Calculated properties

HISS gives Ni2AlSiGe2 (P1) a DOS within ~0.4 eV of EF of 0.170 states/eV per atom. r2SCAN gives CrMoGe2O4 (R-3m) (SL with (m, n) = (1, 1)) a DOS within ~0.4 eV of EF of 0.244 states/eV per atom, a near-EF spin polarization of 1.72 % and a maximum spin magnetic moment on a single atom of 2.846 μ_B. PBEsol predicts that Sc4RuCo (I422) has a DOS within ~0.4 eV of EF of 1.022 states/eV per atom. HSE06 gives A15 Nb3Pt (Pm-3n) a DOS within ~0.4 eV of EF of 0.802 states/eV per atom. HSE06 gives marcasite-type RuN2 a DOS within ~0.4 eV of EF of 0.247 states/eV per atom. PBEsol gives LaRh2Si2N (I4/mmm) a DOS within ~0.4 eV of EF of 0.407 states/eV per atom. LDA predicts that Ba2MgCu3Sb2P2 (Pm) (SL with (m, n) = (2, 2)) has a DOS within ~0.4 eV of EF of 0.233 states/eV per atom. LDA gives CoPdSi2 (P21) a DOS within ~0.4 eV of EF of 0.389 states/eV per atom.